First-principles data

## alpha-quartz SiO2 in P3221, vacancy of Si next to interstitial H, charge -2, spin 1/2, about C1 symmetry, nucleus: O with 2 Si at 1.58 to 1.87 Å, 2.3 Å from the atom with the most spin
HSE06 hybrid DFT results
net p spin on the atom (in its PAW sphere): 0.059 electrons

## monoclinic HfO<sub>2</sub> in P2<sub>1</sub>/c, N<sub>i</sub>, charge 0, spin 1/2, about C1 symmetry, nucleus: N with 1 O at 1.39 Å and 3 Hf at 2.19 to 2.77 Å, part of the defect and with the most spin
HSE06 hybrid DFT results
net p spin on the atom (in its PAW sphere): 0.489 electrons